First-principles data

* HgS2SeZn2 [P3m1]: DFT (r2SCAN) hole eff. mass (directional harmonic avg.) 0.287 m_e
* ScRuNiZn [F-43m], Hf substituting for Sc, 1 in 8: mBEEF DOS within ~0.4 eV of EF 0.573 states/eV per atom
* AuZn5 [P-62m], (10-10) face, film 16.5 angstroms in thickness: vdW-DF2 DOS within ~0.2 eV of EF 0.269 states/eV per atom
* GaInN3Sc [C2/m], point defect Sn(Ga) (site 1 of 2), site fraction 1/4: DFT (r2SCAN) unit cell dimension a 16.63 Å, b 3.198 Å, c-axis length 5.489 Å, mean dopant–neighbour distance over the 6 closest atoms 2.215 Å, relative change in mean atomic volume 3.310 %
* L12 Rh3Sc, (311) face, film 3.5 angstroms in thickness: r2SCAN+rVV10 WF 4.1 eV
* Ba3SrO4 [Amm2]: MACE-MPA-0 (machine-learned potential) Debye temperature derived from elastic moduli 192.6 K
* Co5Pd3 [I4/mmm], neutral Pd vacancy (next to 10 Co and 2 Pd), 32-atom cell, Pd-rich: GAM (remark: doubtful: it includes the strain energy of another functional's geometry) formation enthalpy 2.0 eV
* AlAs3BGa [Cm], (010) face, film 5.6 angstroms in thickness: hybrid DFT (HSE06) average nearest-neighbor distance 2.197 Å, film thickness (nucleus to nucleus) 4.295 Å, minimum atomic pair distance r_min 2.027 Å
* AuSn2 [C2/c], (001) face, film 4.3 angstroms in thickness: DFT (r2SCAN) WF 4.2 eV
* Ag2HgI2S [Cmc2_1]: hybrid DFT (HSE06) calculated energy band gap 2.4 eV
* Ga2Pd4ScZr [P-6m2], neutral point defect Zr(i), 32-atom supercell, referenced to the pure elements: hybrid DFT (HSE06) (remark: doubtful: it includes the strain energy of another functional's geometry) formation enthalpy 0.5 eV
* LaO4Ta [Cmc2_1], point defect Ce(Ta), site fraction 1/4: DFT (PBEsol) substitution energy 2.4 eV
* Ga3Ir2RhZr3 [P-62m], (10-10) face, film 18.6 angstroms in thickness: HISS WF 4.2 eV
* Ta4CN3 [P-6m2]: PET-MAD-S 1.6 (machine-learned potential) arithmetic mean of the Voigt and Reuss shear moduli 207.7 GPa, Young's modulus E in the Hill approximation 497.4 GPa, elastic stiffness c11 550.1 GPa, elastic stiffness c12 128.7 GPa, elastic stiffness c13 101.5 GPa, elastic stiffness c33 713.3 GPa
* In3Te4 [R-3m], point defect Ge(In) (site 1 of 2), site fraction 1/12: rVV10 DOS within ~0.4 eV of EF 0.329 states/eV per atom
* RuSeTe [P2_13], (001) face, film 9.2 angstroms in thickness: HISS calculated direct band gap 1.793 eV